Simulation summary

copper (Cu) (Fm-3m), atomic hydrogen adsorbed on the (111) surface, hcp-hollow adsorption of H midway between close-packed steps (type B, triangular microfacet), 3-fold coordinated by terrace Cu, H–H spacing 7.6 Å in the step direction, unreconstructed vicinal (332) with 11.7 Å terraces
functional: RPBE on rescaled PBEsol geometries
remark: not checked against measurements; sensitive to the k-mesh
energy relative to the most stable terrace site: 0.00 eV

ruthenium (Ru) (P63/mmc), atomic nitrogen adsorbed on the (0001) surface, unreconstructed vicinal (01-19), alternating A/B steps, avg. terrace width 10.5 Å, N site: hcp at close-packed A step (square microfacet), coordination: 2 Ru (edge) + 1 Ru (terrace), step coverage: 1 N/8.1 Å
functional: r²SCAN+rVV10 on rescaled PBEsol geometries
remark: not checked against measurements
energy relative to the most stable terrace site: -0.06 eV

silver (Ag) (Fm-3m), atomic chlorine adsorbed on the (111) surface, unreconstructed vicinal (557) surface with A-type steps (close-packed, square microfacet), terrace width 14.1 Å, one Cl per 8.6 Å of step length, Cl in the hcp hollow site at the terrace center, bound to 3 terrace Ag atoms
functional: DFT-PBEsol
remark: not checked against measurements
energy relative to the most stable terrace site: 0.04 eV

molybdenum (Mo) (Im-3m), atomic chlorine adsorbed on the (110) surface, unreconstructed vicinal (5 4 -1) surface, steps along [1-11], terrace width 11.5 Å, one Cl per 8.1 Å of step length, Cl at a step site, bound to 2 step-edge Mo
functional: DFT-PBEsol
remark: not checked against measurements
energy relative to the most stable terrace site: -0.30 eV

platinum (Pt) (Fm-3m), atomic oxygen adsorbed on the (111) surface, fcc-site O* at the step with bonds to 2 Pt(edge) and 1 Pt(terrace), 1 O* per 8.3 Å of close-packed B step (triangular microfacet), unreconstructed vicinal (332), 12.8 Å terraces
functional: DFT-PBEsol
remark: not checked against measurements
energy relative to the most stable terrace site: -0.27 eV